Simulation summary

| Compound | System | Functional | Vacuum level relative to the Fermi level, E_vac − EF [eV] |
|---|---|---|---|
| clean Ru(0001) surface | full inhibitor layer of acetic acid (bound by AcOH → C2H3O2* + ½ H2), supercell area 1.57 nm², surface density 7.6 molecules per nm² | r²SCAN+rVV10 | 3.01 |